Calculated properties

When Nb2Re2S7Te (Pm) is calculated with HSE06+D3(BJ), the cell volume per atom is 18 Å³/atom.